diamond cubic Si [Fd3̄m, cubic], Au_Si-B_Si complex, defect charge 0, Cs symmetry, near-C3v geometry
functional: PBEsol at r²SCAN's lattice
remark: the ground state's spin is unsure; another spin is lower in r2SCAN
mean distance from B to 3 Si neighbours (for the defect's B, 64-site cell, one k-point): 2.047 Å